## MgCdZnTe3 in P63mc
r2SCAN-L results
remark: doubtful: it includes the strain energy of another functional's geometry
formation energy: -0.67 eV per atom

## Li2Al2SeS3 in C2
HSE06 hybrid DFT results
formation energy: -1.38 eV per atom

## HfNbN2 in Pmmn
HSE06 hybrid DFT results
formation energy: -1.42 eV per atom

## Ni9Ga2Ge in P-3m1
HSE06 hybrid DFT results
remark: doubtful
formation energy: -0.33 eV per atom

## CdTlF6 in R-3
r2SCAN meta-GGA results
formation energy: -1.82 eV per atom

## BaCuP in P63/mmc
HSE06 hybrid DFT results
remark: doubtful: it includes the strain energy of another functional's geometry
formation energy: -0.87 eV per atom

## AgBO2 in C2/m
MACE-MPA-0 (machine-learned potential) results
formation energy: -1.62 eV per atom

## CuAu-ordered CuInTe2 in P-4m2
MS-B86bl results
remark: doubtful: it includes the strain energy of another functional's geometry
formation energy: -0.26 eV per atom
experiment: CuInTe2 (I-42d): formation enthalpy = -107.1 kJ/mol

## HfZrTa2N4 in Pmm2
optB88-vdW results
formation energy: -1.79 eV per atom

## HfNi2P2 in P-3m1
DFT (PBEsol) results
formation energy: -0.94 eV per atom

## Zr3N4 in C2/m
AM05 results
remark: doubtful: it includes the strain energy of another functional's geometry
formation energy: -1.84 eV per atom

## Ba2Au3Ga in Pmm2
HSE06 hybrid DFT results
formation energy: -0.67 eV per atom

## NbVN2 in Pmm2, 1 + 1 superlattice
r2SCAN meta-GGA results
formation energy: -1.27 eV per atom

## Li2SnI6 in R-3
PET-OMAD-S+D3(BJ) (machine-learned potential) results
formation energy: -1.09 eV per atom

## Cu4Hg2SiGeS8 in Pm
SevenNet-l3i5 (machine-learned potential) results
formation energy: -0.34 eV per atom

## Y3AuAg2 in P-3m1
PET-OMAD-S (machine-learned potential) results
formation energy: -0.52 eV per atom